First-principles data

In experiments on GaSe (hexagonal, P63/mmc), the density is 5.03 g/cm³. When GaSe (space group C2/m, No. 12) is calculated with r2SCAN+D3(BJ), the lattice parameter a is 10.10 Å, the cell length b is 3.775 Å, the length of lattice vector c is 5.485 Å, the mass per unit volume is 4.914 g/cm³, the average nearest-neighbor distance ⟨dNN⟩ is 2.451 Å and the angle between the a and c axes of the conventional cell is 105.9 deg.
We ran optB88-vdW on a 2D sheet of orthorhombic O5V2 (space group Pmmn, No. 59) (1 layer) and found that its ionization potential is 8.95 eV.